Calculated properties

At the r2SCAN+rVV10 level, the reaction SiH3Cl(g) → SiH3* + Cl* (dissociative adsorption; SiH3 goes to the Si rest atom and Cl to the Si adatom) at an adatom and the nearest rest atom (bare Si and bare Si) on clean Si(111)-2×2 with adatoms (in-plane supercell area of 1.54 nm²) shows a zero-point energy correction to the activation barrier from the adsorbed state of 0.00 eV, a vibrational zero-point contribution to the saddle-point energy relative to the reactants at infinite separation of 0.01 eV, a change in zero-point energy upon adsorption, before any reaction of 0.01 eV and a zero-point correction to the reaction energy (from the separated reactants to the product) of 0.02 eV. At the r2SCAN+rVV10 level, the etch step (*NH)3SiF + HF(g) → (*NH)2SiF2 + *NH2 (HF breaking the Si-N back bond; NH in place of three of the site's O neighbours) on hydroxylated (101) surface of α-cristobalite SiO2 with 4.9 single silanol groups nm⁻² (surface area of 1.63 nm² per cell) shows a zero-point correction to the activation barrier from the adsorbed state of -0.03 eV, a difference in zero-point vibrational energy between the transition state and the separated reactants of 0.05 eV, a ZPE correction to E_ads before reaction of 0.08 eV and a zero-point energy correction to the reaction energy, from separated reactants to product of 0.13 eV.